Simulation summary

formula, case, method, remark, intensity-weighted mean harmonic frequency [cm-1]
alpha-cristobalite SiO2 (101) surface carrying 4.9 × 10¹⁴ single silanols/cm², "band of the rock of CH3 bonded to O (6 modes per cell) at the reacting site after the step O-H* + Si(nPr)(OMe)3 → O-Si(OMe)3* + C3H8, 1.6 nm² surface cell", rev-vdW-DF2, such values missed their lab check in r2SCAN+rVV10; the product may have lower forms, 1166